DFT results

Within TASK, O_i in the interfacial region of HfSiO₄ on Si(001) (0.7 Å into the Si from interface 2, the lower (001) face of Si against HfSiO4, bonded to 2 Si at charge 0) (remark: one site in one model; shallow levels aren't counted) is found to have a stable charge state throughout the Si band gap of 0.00 e.

The recoil ejection of H2O from the surface of fluorinated monoclinic HfO2(001), with 7.6 bridging F per nm², then modified (added HF: 5.7 per nm²) (1.552 eV center-of-mass recoil of H₂O along the outward normal, with its O atom 0.31 Å below the highest atom and 1 O-Hf bond to the substrate, cell area 1.06 nm², T = 0 K, one trajectory) was studied in r2SCAN molecular dynamics (remark: may be off, as the trajectory didn't conserve energy well), where its H₂O center-of-mass kinetic energy along the surface normal at 13.3 fs equals 1.13 eV, its H₂O center-of-mass kinetic energy along the surface normal at 29.8 fs equals 0.69 eV, its H₂O center-of-mass kinetic energy along the surface normal at 50.8 fs equals 0.48 eV, its H₂O center-of-mass kinetic energy along the surface normal at 73.3 fs equals 0.36 eV, its H₂O center-of-mass kinetic energy along the surface normal at 100.3 fs equals 0.28 eV and its H₂O center-of-mass kinetic energy along the surface normal at 130.3 fs equals 0.24 eV.

Within HSE06 on r2SCAN geometries, GaP (F-43m) with Si on 3.12% of the P sites (7.7×10²⁰ cm⁻³) (periodic array of neutral dopants, at the undoped r2SCAN lattice, no spin-orbit coupling) (remark: not checked against measurements) is found to have a Fermi level penetration into the valence band (rigid bands of the pure host, same hole density) of 0.219 eV and a DOS(EF) of the pristine host under equivalent rigid-band hole doping of 5.4e+21 per eV per cm³.

Within DFT-PBEsol, the band of the S-H stretch of SH bonded to Ge (one mode per cell) at the reacting site before the step S-H* + SiMe3(NMe2) → S-SiMe3* + HNMe2 on (2×1)-reconstructed Ge(100) surface with each dimer capped by one SH and one H and all SH on the same side of the row (cell area 1.3 nm²) is found to have an average bond length for the stretching mode of 1.358 Å.